According to HISS, Sn substituting for As in TaNbCAs [P-3m1] (1 in 8) has a density of states within about 0.4 eV of the Fermi level of 0.250 states/eV per atom.

According to DFT (PBEsol), a Ga_Au center (6-fold site) in gold indium tin antimonide Au7InSn2Sb2 [Fmmm] (1 out of 14) has a density of states within about 0.4 eV of the Fermi level of 0.421 states/eV per atom.

At the AM05 level, a neutral C_i center in hafnium tantalum nitride Hf3TaN4 [Pmm2] (supercell size: 32 atoms) shows a density of states within about 0.4 eV of the Fermi level of 0.281 states/eV per atom.

According to r2SCAN+SOC, Fe substituting for Ir in Zr3Ti2Ir3 [P63/mcm] (8.33% Fe) has a density of states within about 0.4 eV of the Fermi level of 0.921 states/eV per atom.

According to DFT (PBEsol), a neutral v_Ba center (site 1 of 2) in barium scandium titanium oxide Ba3ScTi2O9 [P-3m1] (supercell size: 30 atoms) has a density of states within about 0.4 eV of the Fermi level of 0.593 states/eV per atom and a largest spin moment on one atom of 0.431 μB.

At the r2SCAN meta-GGA level, a neutral Ta_W center (8-fold site) in intermetallic TaW2Mo4 [I4mm] (supercell size: 35 atoms) shows a density of states within about 0.4 eV of the Fermi level of 0.424 states/eV per atom.

According to r2SCAN meta-GGA, a neutral Mn-on-Ge antisite in Mn2NiGe [P4/mmm] (32-atom cell) has a density of states within about 0.4 eV of the Fermi level of 0.620 states/eV per atom, a spin polarisation near the Fermi level of -23.74 %, a net spin moment of the cell of 65.71 μB and a largest spin moment on one atom of 3.805 μB.

According to r2SCAN+SOC, a Bi_Ta center in CGaTa2 MAX phase [P6_3/mmc] (1 out of 16) has a density of states within about 0.4 eV of the Fermi level of 0.344 states/eV per atom.

At the SOGGA level, ZrFeNi4 [F-43m] shows a density of states within about 0.4 eV of the Fermi level of 1.163 states/eV per atom, a spin polarisation near the Fermi level of -58.22 % and a largest spin moment on one atom of 2.827 μB.

According to HSE06 hybrid DFT, a Hg_Zn center in intermetallic ZnSn2 [Fm-3m] (1 out of 8) (remark: doubtful) has a density of states within about 0.4 eV of the Fermi level of 0.285 states/eV per atom.

At the DFT-LDA level, a neutral Si vacancy (next to 4 Hf, 1 Nb and 4 Si) in HfTiNbSi6 [Cm] (36-atom cell) shows a density of states within about 0.4 eV of the Fermi level of 0.650 states/eV per atom.

At the r2SCAN meta-GGA level, a Cr_Ti center in cubic CTi (6.25% Cr substitution) shows a density of states within about 0.4 eV of the Fermi level of 0.269 states/eV per atom.

At the AM05 level, a neutral Rb vacancy in Rb2NaVF6 [Fm-3m] (30-atom cell) shows a density of states within about 0.4 eV of the Fermi level of 0.434 states/eV per atom, a spin polarisation near the Fermi level of 100 %, a net spin moment of the cell of 5 μB and a largest spin moment on one atom of 1.634 μB.

According to HSE06 hybrid DFT, a neutral v_Ga center (3-fold site) in intermetallic Sr2Au3Ga6 [P31m] (supercell size: 33 atoms) has a density of states within about 0.4 eV of the Fermi level of 0.338 states/eV per atom.

At the optB86b-vdW level, Mg2Pt6B [Fm-3m] shows a density of states within about 0.4 eV of the Fermi level of 0.504 states/eV per atom.

According to SCAN+rVV10, In substituting for Fe in FeRh2S4 [I41/amd] (1 in 4) has a density of states within about 0.4 eV of the Fermi level of 0.363 states/eV per atom, a spin polarisation near the Fermi level of -51.90 %, a net spin moment of the cell of 10.93 μB and a largest spin moment on one atom of 2.962 μB.

According to BEEF-vdW, Ga substituting for Ru in hcp Ru [P63/mmc] (1 in 36) has a density of states within about 0.4 eV of the Fermi level of 0.913 states/eV per atom.

At the DFT-LDA level, Ge substituting for Al in Pu3Al [P4mm] (1 in 8) shows a density of states within about 0.4 eV of the Fermi level of 2.571 states/eV per atom, a spin polarisation near the Fermi level of 0.31 %, a net spin moment of the cell of 0.208 μB and a largest spin moment on one atom of 3.517 μB.

According to optPBE-vdW, intermetallic MgTiPdIn [P4mm] has a density of states within about 0.4 eV of the Fermi level of 0.829 states/eV per atom.

According to HSE06 hybrid DFT, AuGeAs2 [I-42d] has a density of states within about 0.4 eV of the Fermi level of 0.358 states/eV per atom.

According to vdW-DF-C09, MgCu2SnSe4 [P-42m] (remark: doubtful: the average over energy may be far from the value at the Fermi level itself, and can even change the other way) has a density of states within about 0.4 eV of the Fermi level of 0.281 states/eV per atom.

At the r2SCAN meta-GGA level, a Gd_La center in intermetallic La3Pt2In3 [P-62m] (1 out of 9) shows a density of states within about 0.4 eV of the Fermi level of 0.577 states/eV per atom, a spin polarisation near the Fermi level of -0.72 %, a net spin moment of the cell of 7.219 μB and a largest spin moment on one atom of 6.843 μB.

According to HSE06 hybrid DFT, GeSi5VW2 [I4mm] has a density of states within about 0.4 eV of the Fermi level of 0.203 states/eV per atom.

At the HISS level, TiNb5Mo6 [Immm] shows a density of states within about 0.4 eV of the Fermi level of 0.765 states/eV per atom.

At the HSE06 hybrid DFT level, a neutral N vacancy (site 1 of 2) in Sc10Ge4N3 [I4/mmm] (34-atom cell) shows a density of states within about 0.4 eV of the Fermi level of 0.579 states/eV per atom.

At the r2SCAN meta-GGA level, an As_Ge center (next to 1 Al, 3 Mg and 3 Y) in magnesium yttrium aluminum germanide MgYAlGe2 [P3m1] (1 out of 12) (remark: doubtful) shows a density of states within about 0.4 eV of the Fermi level of 0.153 states/eV per atom.

At the rVV10 level, a N_O center (site 1 of 3) in Mn3O8Te [C2/m] (6.25% N substitution) (remark: not the ground state; doubtful: this method may have relaxed the cell to another structure than the given one) shows a density of states within about 0.4 eV of the Fermi level of 0.402 states/eV per atom, a spin polarisation near the Fermi level of -14.95 %, a net spin moment of the cell of 16.87 μB and a largest spin moment on one atom of 2.680 μB.

At the HSE06 hybrid DFT level, a neutral H_i center in intermetallic ScPdCuSn [F-43m] (supercell size: 32 atoms) shows a density of states within about 0.4 eV of the Fermi level of 0.225 states/eV per atom.

At the r2SCAN meta-GGA level, a Bi_Si center in tantalum silicide Ta2Si [I4/mcm] (1 out of 8) shows a density of states within about 0.4 eV of the Fermi level of 0.573 states/eV per atom.

According to HISS, an As_Si center (site 2 of 7) in CSi7 [Pm] (1 out of 28) has a density of states within about 0.4 eV of the Fermi level of 0.112 states/eV per atom.

According to DFT (PBEsol), the titanium bismuth gallium nitride Ti15BiGa8N8 [P3m1] has a density of states within about 0.4 eV of the Fermi level of 0.467 states/eV per atom.

At the HISS level, the lanthanum gold gallium silicide La2Au4GaSi3 [P-4m2] shows a density of states within about 0.4 eV of the Fermi level of 0.290 states/eV per atom.